hexagonal cadmium telluride by PET-MAD-S 1.6+D3(BJ) (machine-learned potential) => bulk elastic modulus 40 GPa; vs measured: CdTe (cubic ZnS type, F-43m): bulk modulus = 42 GPa (mean cation polyhedral modulus, equals crystal's by symmetry)
trigonal CNb4S3 (space group No. 156) by PET-MAD-S 1.6 (machine-learned potential) => bulk elastic modulus 180 GPa
AuCu3-type Ga3Sc by SevenNet-l3i5 (machine-learned potential) => bulk elastic modulus 67 GPa
NiGe (space group P63/mmc) by PET-OMat-S (machine-learned potential) => bulk elastic modulus 138 GPa
orthorhombic BrCsI2Sn (space group No. 74), ordered C2/m structure by MACE-MPA-0 (machine-learned potential) => bulk elastic modulus 18 GPa
tetragonal ordered AlAs0.5Sb0.5 (space group No. 115) by PET-OMat-S (machine-learned potential) => bulk elastic modulus 57 GPa
cubic perovskite rubidium cadmium fluoride by LDA+U => bulk elastic modulus 75 GPa; vs measured: bulk modulus = 61.4 GPa (adiabatic)
trigonal CMoNbSi (space group No. 156) by MACE-MPA-0 (machine-learned potential) => bulk elastic modulus 212 GPa